DFT results

1. monoclinic Li2RbIBr2 [P21/m, No. 11]: r²SCAN+rVV10 electrons per atom (filled shells, Rb 4p) 6.0, band centre from the valence band top (filled shells, Rb 4p) -9.34 eV, electrons per atom (filled shells, I 5p) 5.7, band centre from the valence band top (filled shells, I 5p) -1.02 eV, electrons per atom (filled shells, Br 4p) 5.8, band centre from the valence band top (filled shells, Br 4p) -0.98 eV
2. Mg2Rh5GeB2 [P4/mbm]: r2SCAN meta-GGA electrons per atom (filled shells, Rh 4d) 8.4, band centre from the Fermi level (filled shells, Rh 4d) -3.20 eV, electrons per atom (filled shells, Ge 4s) 1.3, band centre from the Fermi level (filled shells, Ge 4s) -10.07 eV, electrons per atom (filled shells, Ge 4p) 2.8, band centre from the Fermi level (filled shells, Ge 4p) -4.57 eV
3. hexagonal Al3CrSc3Ge2 [P-62m, No. 189]: r2SCAN meta-GGA electrons per atom (filled shells, Ge 4s) 1.3, band centre from the Fermi level (filled shells, Ge 4s) -9.25 eV, electrons per atom (filled shells, Ge 4p) 3.2, band centre from the Fermi level (filled shells, Ge 4p) -3.23 eV
4. SmPd2Ge [Pnma]: r2SCAN meta-GGA electrons per atom (filled shells, Sm 5d) 2.0, band centre from the Fermi level (filled shells, Sm 5d) -2.80 eV, electrons per atom (filled shells, Pd 4d) 9.3, band centre from the Fermi level (filled shells, Pd 4d) -3.49 eV, electrons per atom (filled shells, Ge 4s) 1.4, band centre from the Fermi level (filled shells, Ge 4s) -9.36 eV
5. rhombohedral MnK4Br6 [R-3c, No. 167]: r²SCAN+U+rVV10 electrons per atom (filled shells, K 3p) 6.0, band centre from the valence band top (filled shells, K 3p) -12.34 eV, electrons per atom (filled shells, Mn 3d) 5.2, band centre from the valence band top (filled shells, Mn 3d) -3.07 eV, electrons per atom (filled shells, Br 4p) 5.7, band centre from the valence band top (filled shells, Br 4p) -1.52 eV
6. monoclinic Cu3AsSeS3 [Cm, No. 8]: r2SCAN meta-GGA electrons per atom (filled shells, Cu 3d) 9.7, band centre from the Fermi level (filled shells, Cu 3d) -2.40 eV, electrons per atom (filled shells, As 4s) 1.6, band centre from the Fermi level (filled shells, As 4s) -13.02 eV, electrons per atom (filled shells, As 4p) 2.8, electrons per atom (filled shells, Se 4p) 4.6
7. Cs3GaO3 [C2/m]: r2SCAN meta-GGA electrons per atom (filled shells, O 2p) 5.2, band centre from the valence band top (filled shells, O 2p) -0.94 eV
8. triclinic C8H11BO4 [P-1, No. 2]: r²SCAN+rVV10 electrons per atom (filled shells, C 2p) 2.8, band centre from the valence band top (filled shells, C 2p) -4.99 eV, electrons per atom (filled shells, H 1s) 0.6, band centre from the valence band top (filled shells, H 1s) -5.75 eV, electrons per atom (filled shells, B 2p) 1.3, band centre from the valence band top (filled shells, B 2p) -5.25 eV
9. monoclinic Al2NiZr2 [C2/c, No. 15]: r2SCAN meta-GGA electrons per atom (filled shells, Zr 4d) 3.1, band centre from the Fermi level (filled shells, Zr 4d) -1.61 eV, electrons per atom (filled shells, Ni 3d) 8.8, band centre from the Fermi level (filled shells, Ni 3d) -2.17 eV, electrons per atom (filled shells, Al 3p) 2.4, band centre from the Fermi level (filled shells, Al 3p) -2.65 eV
10. monoclinic Y2LaTl3S6 [C2/m, No. 12]: r²SCAN+rVV10 electrons per atom (filled shells, Y 4d) 1.7, electrons per atom (filled shells, S 3p) 4.7, band centre from the valence band top (filled shells, S 3p) -2.42 eV
11. hexagonal TaZrB4 [P6/mmm, No. 191]: r2SCAN meta-GGA electrons per atom (filled shells, Zr 4d) 3.0, band centre from the Fermi level (filled shells, Zr 4d) -4.22 eV, electrons per atom (filled shells, Ta 5d) 3.9, band centre from the Fermi level (filled shells, Ta 5d) -4.95 eV, electrons per atom (filled shells, B 2p) 2.5, band centre from the Fermi level (filled shells, B 2p) -6.02 eV
12. monoclinic Pd3Ag2Te8 [C2/m, No. 12]: r²SCAN+rVV10 electrons per atom (filled shells, Te 5p) 4.2, band centre from the Fermi level (filled shells, Te 5p) -3.36 eV